Simulation summary

According to hybrid DFT (HSE06), hexagonal ZnMgGe (P6_3/mmc, #194) has an average DOS within approximately ±0.2 eV of the Fermi level of 0.117 states/eV per atom.

At the rVV10 level, orthorhombic C6H15Cl3CuN2O (Pna2_1, #33) (at 1 GPa) shows a maximum distance from O to its first-shell neighbors of 1.001 Å and a volumetric strain of -4.370 %.

According to PET-MAD-S 1.6 (machine-learned potential), monoclinic Al2Na2SeS3 (C2, #5) has a volume of 23 Å³ per atom.

According to DFT-PBEsol, tetragonal PdNiCo2 (P4/nmm, #129) (cell parameters taken from Co2PtPd) has an average nearest-neighbor distance of 2.541 Å and an average nearest-neighbor distance at the 12-coordinate Ni site of 2.582 Å.

At the DFT (r2SCAN) level, trigonal ZnPt2Ge2 (P-3m1, #164) (at 8 GPa) shows a lattice constant a of 4.247 Å, a unit-cell edge length c of 5.109 Å, a mass per unit volume of 12.50 g/cc and an average nearest-neighbor distance of 2.504 Å.

According to HSE03, monoclinic ReMo4S9Te (Cm, #8) has a net spin moment of 0.0 μB/atom.

According to mBEEF, PbGeAs2 (I-42d) (remark: doubtful: it relaxed to a cell whose proportions differ from the given one's by over 8%) has a reflectivity R(λ = 589 nm) of 50.17 %, a n(589 nm) of 3.731, an extinction coefficient k at 589 nm of 2.750, a n(193 nm) of 0.955 and an extinction coefficient k at 193 nm of 2.160.

At the PET-MAD-S 1.6 (machine-learned potential) level, Ru6Al5Si (Cmmm) shows a formation enthalpy of -0.7 eV atom⁻¹.

According to PET-OMat-S (machine-learned potential), trigonal Al3In3Sb4As2 (P3m1, #156) has a Voigt–Reuss–Hill shear modulus of 23.72 GPa, a Young's modulus E in the Hill approximation of 60.57 GPa, an elastic stiffness coefficient c11 of 79.60 GPa, an elastic stiffness coefficient c12 of 29.33 GPa, an elastic stiffness coefficient c13 of 24.56 GPa and an elastic stiffness coefficient c33 of 90.98 GPa.

At the DFT (r2SCAN) level, triclinic BiZnAsO5 (P-1, #2) shows a formation enthalpy of -1.5 eV atom⁻¹.

At the SCAN0 level, trigonal Al4NP2As (P3m1, #156) shows a theoretical band gap E_g of 1.4 eV.

According to TM, rutile molybdenum(IV) oxide (P4_2/mnm, #136) (-0.75% equibiaxial strain in (110)) has a net spin moment of 0.7 μB/atom.

At the BLYP+SOC level, hexagonal V2ScB6 (P6/mmm, #191) shows a theoretical band gap E_g of 0.0 eV.

According to rVV10, monoclinic C6H14N2 (P2_1/c, #14) (+0.75% equibiaxial strain in (001)) has a m_e* of 1.24 m0.

According to hybrid DFT (HSE06), monoclinic BiLaO4 (C2/c, #15) (-1% uniaxial deformation along [010]) has a maximum distance from Bi to its first-shell neighbors of 2.325 Å and an average transverse strain of 0.260 %.

According to DFT-PBEsol, cubic RuCu7 (Fm-3m, #225) has an average DOS within approximately ±0.4 eV of the Fermi level of 0.731 states/eV per atom.

At the DFT-PBEsol level, rhombohedral Ga4B3N7 (R3m, #160) shows an elastic stiffness coefficient c33 of 617.7 GPa, an elastic stiffness coefficient c44 of 112.0 GPa, a ν_VRH of 0.302, a theoretical Vickers hardness (H_v, empirical model) of 16.12 GPa, a polycrystalline longitudinal sound velocity of 8.348 km s⁻¹ and a transverse sound velocity v_t of the polycrystalline aggregate of 4.443 km s⁻¹.

According to DFT (LDA), monoclinic Ga2MgSe2S2 (C2, #5) (cell parameters taken from MgAl2Se2S2) (remark: doubtful) has a direction-averaged hole mass m_h (harmonic mean) of 0.437 m0.

According to TASK, MgCdCl2 (P63/mmc) has a m_e* of 0.16 m0.

According to PET-MAD-S 1.6 (machine-learned potential), Cu2C3S3 (P-1) (at 6 GPa) has a volume of 13 Å³ per atom.

At the DFT (r2SCAN) level, rhombohedral Rh3FeCa2 (R-3m, #166) (remark: not the ground state) shows a net spin moment of 0.0 μB/atom.

According to DFT-PBEsol, Si7C (Pm) (+2% biaxial strain in the (100) plane) has a volume of 18 Å³ per atom.

At the HSE06+D3(BJ) level, monoclinic VNb3Se10 (Pm, #6) shows a theoretical minimum vertical band gap of 0.357 eV.

According to rev-vdW-DF2, triclinic C18H12P4 (P-1, #2) (at 3 GPa) has a m_e* of 0.48 m0.